BaLaAgS₃(010) (space group #11), 4.2 Å slab
functional: r²SCAN
E_vac − E_CBM: 1.77 eV

CsTlTe(11-20) (space group #156), 7.5 Å slab
functional: HISS+SOC
IP: 3.66 eV

Sr₃Sn₅ (space group #63)
functional: r²SCAN
ΔEf: -0.63 eV per atom

Cd₂P₃I(010) (space group #15), 9.3 Å slab
functional: HSEsol
remark: doubtful: it includes the strain energy of another functional's geometry
surface energy γ: 0.81 J m-2

ordered YTe₀.₅S₀.₅(11-20) (space group #194), 4.0 Å slab
functional: vdW-DF2
workfunction: 3.85 eV

TiPtAu(110) (space group #107), 9.4 Å slab
functional: HSE06
workfunction: 4.79 eV

Ba₃Fe₃Si₂TaO₁₄ (space group #150), neutral iron vacancy defect (VFe), relative to the pure elements, supercell of 46 atoms
functional: AM05
remark: not the ground state; doubtful: it includes the strain energy of another functional's geometry
ΔEf: 4.56 eV

silver aluminum selenide (AgAlSe₂) (space group #166), neutral selenium vacancy defect (VSe), relative to the pure elements, supercell of 28 atoms
functional: HSE06
remark: doubtful: it includes the strain energy of another functional's geometry
ΔEf: 3.06 eV

Sr₄Au₃Bi (space group #139)
functional: r²SCAN
unit-cell parameter a: 5.532 Å
c: 15.51 Å

Na₆CdGe₂(010) (space group #12), 10.4 Å slab
functional: HSE06
calculated Eg: 0.00 eV

Be₃Nb (space group #166), neutral niobium vacancy defect (VNb) (16-fold site), 48-atom host supercell, Nb-rich regime
functional: r²SCAN
ΔEf: 3.87 eV

CaAu₂ (space group #74)
functional: HSE06
electronic DOS in a window of about ±0.4 eV centered on the Fermi energy: 0.277 states/eV per atom

InGaN2 (space group Amm2), neutral Ga vacancy (site 1 of 2), 32-atom cell, from the pure elements
functional: PBEsol
ΔEf: 7.22 eV

Y₄GaAsS₂ (space group #10), neutral gallium antisite on the sulfur site (GaS) (site 1 of 2), 32-atom supercell
functional: PBEsol
electronic DOS in a window of about ±0.4 eV centered on the Fermi energy: 0.427 states/eV per atom

Zr₃S (space group #63), phosphorus replacing sulfur (PS), substituted fraction x = 1/6
functional: MS-PBEl
electronic DOS in a window of about ±0.4 eV centered on the Fermi energy: 0.697 states/eV per atom

AgBS2, (001) film, about 9 Å thick (on the ordered crystal's own axes), with Se for the outermost S
functional: TASK
E_vac − E_CBM: 3.55 eV

niobium diselenide (NbSe₂) (space group #194), bismuth replacing selenium (BiSe) (site 2 of 2), substituted fraction x = 1/32
functional: rev-vdW-DF2
remark: doubtful: it includes the strain energy of another functional's geometry
energy of substitution: 2.04 eV

Au₄Ag₅In, (100)-oriented slab, thickness: approx. 7 Å, indexing: ordered cell, substitution: Li for outermost Ag
functional: vdW-DF-C09
workfunction: 3.60 eV

ordered Mg₂In₂.₅Ga₀.₅ (space group #123)
functional: PBEsol
electronic DOS in a window of about ±0.2 eV centered on the Fermi energy: 0.384 states/eV per atom

ordered SnS₀.₅Te₀.₅(010) (space group #26), 9.2 Å slab
functional: HISS
remark: doubtful: the cells may differ in a second way, such as a distortion that only some of them made, so their differences needn't come from the stated change
calculated Eg: 1.35 eV

TiAuCu₂ (space group #225)
functional: HSE06
electronic DOS in a window of about ±0.4 eV centered on the Fermi energy: 0.478 states/eV per atom

K₂CdSn (space group #63), neutral tin antisite on the cadmium site (SnCd), 32-atom supercell
functional: PBE0-1/3
remark: doubtful: a hybrid seldom loses a moment, so this one has probably kept a false state from its start
calculated largest energy gap near the Fermi level: 1.171 eV
calculated gap between the highest occupied and lowest unoccupied levels: 1.171 eV
cell spin magnetic moment: 0.000 μB
maximum site-projected spin moment: 0.000 μB

Ta₅Ni (space group #65)
functional: r2SCAN-L
calculated Eg: 0.00 eV

calcium diselenite (CaSe₂O₅) (space group #15)
functional: r2SCAN+D3(BJ)
calculated Eg: 3.92 eV